Simulation summary

We ran PBEsol on a neutral vacant antimony site in CuSbS₂ in P-1, no. 2 (32-atom supercell, elemental reference states) and found that its formation enthalpy is 1.46 eV. We ran optB88-vdW on a neutral In-on-Pt antisite in Pt3In8Ga in Pm-3m (24-atom cell, from the pure elements) (remark: doubtful: it includes the strain energy of another functional's geometry) and found that its formation enthalpy is 2.39 eV. When neutral aluminum on the nickel site in LaNi₂Al₃ in P6/mmm, no. 191 (54-atom supercell, elemental reference states) is calculated with HSE06 (remark: doubtful: it includes the strain energy of another functional's geometry), the formation enthalpy is 0.23 eV. When a neutral vacant iodine site in CsVI₃ in P6₃/mmc, no. 194 (30-atom supercell, elemental reference states) is calculated with r2SCAN+D3(BJ) (remark: not the ground state), the formation enthalpy is 3.33 eV. When a neutral vacant bromine site (site 2 of 2) in Sc₇NiBr₁₂ in R-3, no. 148 (40-atom supercell, elemental reference states) is calculated with PBEsol, the formation enthalpy is 3.82 eV. We ran MACE-MPA-0 (machine-learned potential) on the neutral oxygen self-interstitial in GaTaO₄ in Pnc2, no. 30 (24-atom supercell, elemental reference states) and found that its formation enthalpy is 1.94 eV. We ran HSE06 on a neutral vacant cesium site in CsHF in C2/m, no. 12 (24-atom supercell, elemental reference states) (remark: doubtful: it includes the strain energy of another functional's geometry) and found that its formation enthalpy is 4.47 eV. When neutral palladium on the indium site in Zr₃Pd₂In in P4/mmm, no. 123 (24-atom supercell, elemental reference states) is calculated with r2SCAN+SOC (remark: doubtful: it includes the strain energy of another functional's geometry), the formation enthalpy is 0.22 eV. When a neutral vacant gallium site (site 3 of 4) in ordered In₀.₂Ga₀.₈N in Cm, no. 8 (30-atom supercell, elemental reference states) is calculated with PBEsol, the formation enthalpy is 7.46 eV. When a neutral Ga vacancy in YGa2AlN4 in Pmm2 (32-atom cell, from the pure elements) is calculated with r2SCAN+D3(BJ)-ATM, the formation enthalpy is 6.62 eV. We ran PET-MAD-S 1.6 (machine-learned potential) on a neutral vacant hafnium site (site 2 of 2) in ordered Hf₀.₇₅Zr₀.₂₅N in P-6m2, no. 187 (32-atom supercell, elemental reference states) and found that its formation enthalpy is 3.57 eV. When a neutral vacant hydrogen site in NaAlH₄ in I4₁/a, no. 88 (60-atom supercell, elemental reference states) is calculated with LDA (remark: doubtful: it includes the strain energy of another functional's geometry), the formation enthalpy is 1.57 eV.